Calculated properties

compound & symmetry & case & method & result & experimental value \\
\hline
ZrTaB$_5$ & #12 & - & r2SCAN & density 8.34 g/cm³; energy above competing phases 36 meV/atom; cohesive energy 7.10 eV/atom; states at Fermi level 0.14 per eV per atom & - \\
VS & Pnma & no spin & r2SCAN+D4 & density 5.16 g/cm³; states at Fermi level 0.888 per eV per atom & VS (hexagonal, P63/mmc): density = 4.89 g/cm³ (theoretical density) \\
NaRhSi$_2$O$_6$ & #15 & - & r2SCAN+rVV10 & density 4.35 g/cm³; energy above competing phases 3 meV/atom; cohesive energy 5.76 eV/atom & - \\
Mn$_3$Al$_2$Si$_4$ & #21 & - & r2SCAN & density 5.15 g/cm³; cohesive energy 4.15 eV/atom & - \\